First-principles data

H-Si(100)(2×1) with one Si-H bond on each dimer atom, one impact of a neutral 50 eV Ar atom, incident along the normal, on a line that passes 1.92 Å from Si 1.2 Å below the top and 0.14 Å from Si 2.5 Å below the top, slab at 0 K, depths below the host's highest atom, negative above it by r2SCAN molecular dynamics (remark: one trajectory, not a mean) → ΔPE at 27 fs 21.67 eV, ΔPE at 28.2 fs 24.43 eV, ΔPE at 122.5 fs 20.31 eV, ΔPE at 247.9 fs 15.50 eV, ΔPE at 373.3 fs 14.32 eV, ΔPE at 498.7 fs 13.35 eV
adsorbate-free Pt(111), one impact of a neutral 4 eV Xe atom, incident axis tilted 45° from the surface normal, two top-layer Pt atoms 1.30 and 0.93 Å off axis, slab T = 0 K, depth from the top host atom (+ below, − above) by r2SCAN molecular dynamics (remark: one trajectory, not a mean) → ΔPE at 436.2 fs 0.73 eV, ΔPE at 478.2 fs 0.89 eV
adsorbate-free W(100), one impact of a neutral 15 eV He atom, target at 0 K, bombarded at normal incidence, line of incidence 1.45 and 1.70 Å from two W atoms in the top surface plane, depth zero at the highest host atom, negative on the vacuum side by r2SCAN molecular dynamics (remark: one trajectory, not a mean) → ΔPE at 0.5 fs 0.06 eV, ΔPE at 2.9 fs 0.22 eV, ΔPE at 5.4 fs 0.63 eV, ΔPE at 7.9 fs 1.62 eV, ΔPE at 10.5 fs 4.22 eV, ΔPE at 13.5 fs 6.97 eV
bare Cu(111), one impact of a neutral 35 eV Ar atom, incident along the normal, on a line that passes 0.71 Å from Cu at the top and 1.90 Å from Cu at the top, slab at 0 K, depths below the host's highest atom, negative above it by r2SCAN molecular dynamics (remark: one trajectory, not a mean) → ΔPE at 29.8 fs 9.43 eV, ΔPE at 43 fs 14.30 eV, ΔPE at 69 fs 14.80 eV, ΔPE at 81.4 fs 14.11 eV, ΔPE at 93.6 fs 16.73 eV, ΔPE at 118 fs 18.15 eV
β-Si3N4(0001) with 6.0 OH and 6.0 NH per nm², recoil ejection of OH from the surface, kick along the outward normal to the group OH as a whole, which has 1 O-Si bond to the surface and whose O is outermost, 1.50 nm² cell at 0 K, one trajectory after a recoil of 7.048 eV by r2SCAN molecular dynamics → ΔPE at 6.14 fs 1.46 eV, ΔPE at 12.84 fs 3.14 eV, ΔPE at 22.07 fs 4.66 eV, ΔPE at 35.57 fs 5.70 eV, ΔPE at 52.07 fs 6.02 eV
fluorinated monoclinic HfO2(001), with 7.6 bridging F per nm², recoil ejection of O from the surface, 12.16 eV O recoil perpendicular to and away from the surface, site 1.71 Å below the outermost atom, 3 O–Hf surface bonds, cell area 1.06 nm², 0 K, one run by r2SCAN molecular dynamics → ΔPE at 45.47 fs 9.92 eV, ΔPE at 58.73 fs 10.36 eV, ΔPE at 74.39 fs 10.71 eV
graphite(0001) surface, one impact of a neutral 14 eV Ar atom, incident axis tilted 60° from the surface normal, two top-layer C atoms 1.62 and 0.99 Å off axis, slab T = 0 K, depth from the top host atom (+ below, − above) by r2SCAN molecular dynamics (remark: one trajectory, not a mean) → ΔPE at 1.3 fs -0.03 eV, ΔPE at 9.2 fs 0.01 eV, ΔPE at 17.1 fs 0.15 eV, ΔPE at 25.1 fs 0.62 eV, ΔPE at 33.3 fs 1.63 eV, ΔPE at 42 fs 2.49 eV
Si0.5Ge0.5(100)(2×1) with one H at each end of every dimer, after taking up 1.6 × 10¹⁴ HF/cm², recoil ejection of SiF2 from the surface, kick along the outward normal to the group SiF2 as a whole, which has 1 Si-Si and 1 Si-Ge bonds to the surface and whose Si lies 1.45 Å below the highest atom, 1.22 nm² cell at 0 K, one trajectory after a recoil of 4.909 eV by r2SCAN molecular dynamics → ΔPE at 464.8 fs 3.93 eV
rearranged form of amorphous SiO2 with F, one impact of a neutral 25 eV H atom, incident along the normal, aimed at a point 0.1 Å from the highest Si atom, on a line that passes 0.89 Å from F 0.8 Å above the top and 0.10 Å from Si 0.4 Å below the top, slab at 0 K, depths below the host's highest atom, negative above it by r2SCAN molecular dynamics (remark: one trajectory, not a mean; a learned potential made the glass) → ΔPE at 52.6 fs 1.57 eV